{"compound": "monoclinic Na2Ag2NiCl6", "space_group": "C2/m, #12", "method": "r²SCAN+U+rVV10", "hole effective mass mh* at 7° from the (001) normal [mₑ]": 2.1, "hole mass along the b-axis [mₑ]": 3.8, "hole eff. mass (7° from a) [mₑ]": 9.7}
{"compound": "orthorhombic ferrous disulfide", "method": "r²SCAN", "hole mass along the a-axis [mₑ]": 0.57, "hole mass along the b-axis [mₑ]": 1.6, "mh* (∥ c) [mₑ]": 2.2}